First-principles data

| Crystal | Space group | Case | Method | Result |
|---|---|---|---|---|
| Ge₅SSe₂Te₂ | R3m | (112̄0) surface, 4.0 Å thick film | PBEsol | avg. NN distance r_NN 2.570 Å; film thickness t from the outermost nuclear positions 2.444 Å; min. internuclear distance 2.408 Å |
| GaBi | P4/nmm | (001) surface, 4.7 Å film | PBEsol | avg. NN distance r_NN 2.907 Å; film thickness t from the outermost nuclear positions 3.457 Å; min. internuclear distance 2.907 Å |
| ordered Ga₀.₇₅Al₀.₂₅As | P3m1 | (112̄0) surface, 6.1 Å thick film | PBE | avg. NN distance r_NN 2.470 Å; film thickness t from the outermost nuclear positions 4.511 Å; min. internuclear distance 2.434 Å |
| CSi₃ | R3m | (112̄0) surface, 6.6 Å thick film | PBEsol | avg. NN distance r_NN 1.983 Å; film thickness t from the outermost nuclear positions 6.449 Å; min. internuclear distance 1.829 Å |
| diiridium phosphide | Fm3̄m | (111) surface, 12.9 Å thick film | PBE | avg. NN distance r_NN 2.400 Å; film thickness t from the outermost nuclear positions 11.07 Å; min. internuclear distance 2.385 Å |
| PtPdSi2 | P21/m | (010) surface, 5.4 Å film | PBE | avg. NN distance r_NN 2.406 Å; film thickness t from the outermost nuclear positions 3.412 Å; min. internuclear distance 2.384 Å |
| Pt₄S₃Se₄Te | Pm | nanosheet, thickness of 2 layers | PBE+D3(BJ) | avg. NN distance r_NN 2.463 Å; thickness excluding van der Waals radii 17.32 Å; avg. interlayer spacing 9.752 Å |
| HfNbCN | R3m | (112̄0) surface, 9.6 Å thick film | PBE | avg. NN distance r_NN 2.150 Å; film thickness t from the outermost nuclear positions 8.007 Å; min. internuclear distance 2.081 Å |